| compound | space group | case | functional | result |
|---|---|---|---|---|
| rhombohedral GaF3 | - | (10-10)-oriented surface, 4.3 Å film | GGA-PBEsol | mean nearest-neighbour distance 1.868 Å; distance between the top and bottom atomic planes of the slab 4.897 Å; minimum distance between any two atoms 1.776 Å |
| ordered Zr0.5Ti0.5O2 | Pc | (010)-oriented surface, 4.9 Å film | DFT-LDA | ionisation energy 8.00 eV |